{"formula": "Hf3Zr2S2Se8", "sg": "No. 8", "case": "2D form, 1-layer", "xc": "r2SCAN+rVV10", "formation energy [eV per atom]": -1.55}
{"formula": "InGa4PAs4", "sg": "No. 44", "xc": "PBEsol+D3(BJ)", "remark": "doubtful: it includes the strain energy of another functional's geometry", "formation energy [eV per atom]": -0.26}
{"formula": "Nb4Co3Rh", "sg": "No. 42", "xc": "HSE06", "remark": "doubtful: it includes the strain energy of another functional's geometry", "formation energy [eV per atom]": 0.10}
{"formula": "LiBa2AgP2", "sg": "P-6m2", "xc": "PBEsol", "formation energy [eV per atom]": -0.87}